Computed values

crystal  space group  method  result
BaSrMg2Zn2P4  P21/m  DFT-HSE06  computed band gap 1.49 eV
YCo3O6  C2/c  Boltzmann equation in the hybrid HSE06  ratio of the lattice thermal conductivity in HSE06 at 300 K in the best direction to that in the worst 3.2; lattice thermal conductivity in HSE06 at 300 K in the worst direction 12.92 W/(m K); mean width of the phonons, as a share of their frequency, in HSE06 at 300 K 0.5 %; mean lattice thermal conductivity at 300 K by the Boltzmann equation in HSE06 31.09 W/(m K)